- Na$_3$YP$_2$O$_8$ in C2/m: r2SCAN meta-GGA low-frequency dielectric constant 16
- In2P2S2Te5Se in P1, +1% uniaxial strain along [010]: DFT (PBEsol) (remark: doubtful) low-frequency dielectric constant 20
- Cs$_4$ZnP$_2$ in R-3m, +1.6% (0001) biaxial strain, out-of-plane dimension fixed: DFT (PBEsol) (remark: doubtful) low-frequency dielectric constant 10
- γ-TaNO, -1.5% strain applied along the [001] axis: DFT (PBEsol) low-frequency dielectric constant 37
- sodium tetrachlorozincate (Na$_2$ZnCl$_4$) in Cmmm: DFT (PBEsol) low-frequency dielectric constant 7
- ordered Mg$_{0.2}$Zn$_{0.8}$S in I-4m2: r2SCAN meta-GGA low-frequency dielectric constant 8
- ordered Ba$_{0.5}$Ca$_{0.5}$Mg$_2$SbBi in Cm: r2SCAN meta-GGA low-frequency dielectric constant 17
- LiCu$_3$TiTe$_4$ in P-43m: DFT (PBEsol) low-frequency dielectric constant 11
- ordered Rb$_3$TeSe$_{0.5}$S$_{0.5}$ in P3: r2SCAN meta-GGA low-frequency dielectric constant 7
- InAlSe3 in Cc: r2SCAN meta-GGA low-frequency dielectric constant 10
- BeCdSe$_2$ in Cm, (010) biaxial strain, ε = -0.75%: DFT (PBEsol) low-frequency dielectric constant 10
- CsAlTe$_2$ in C2/c: r2SCAN meta-GGA low-frequency dielectric constant 8
- ordered Cs$_{1.5}$K$_{0.5}$Se in P-4m2: DFT (PBEsol) low-frequency dielectric constant 7
- KBiS2 in R3m, at 3 GPa: r2SCAN meta-GGA low-frequency dielectric constant 33
- lithium zinc orthophosphate (LiZnPO$_4$) in I-4, +0.5% strain applied along the [100] axis: DFT (PBEsol) low-frequency dielectric constant 6
- KInO$_2$ in P6$_3$/mmc, +2% (11-20) biaxial strain, out-of-plane dimension fixed: r2SCAN meta-GGA low-frequency dielectric constant 11